Calculated properties

baddeleyite (ZrO$_2$), (001)-oriented surface, 5.3 Å thick by rSCAN (remark: doubtful: it includes the strain energy of another functional's geometry) => E$_{surf}$ 1.37 J m⁻²; vs expt.: ZrO2 (monoclinic, P21/c): mean surface energy = 2.9 J/m² (surface enthalpy, hydrated surface, averaged over facets, calorimetry on nanoparticles)